Task: estimate the PET-OMAD-S (machine-learned potential) result for anti-Ruddlesden-Popper Sr₄P₂O (#139) (+4.5% (001) biaxial strain).
Answer: volume per atom 27.4 Å³/atom

Task: estimate the PBE result for monoclinic SnGeSiS₆ (#9) (-2% (001) biaxial strain).
Answer: calculated direct band gap 1.817 eV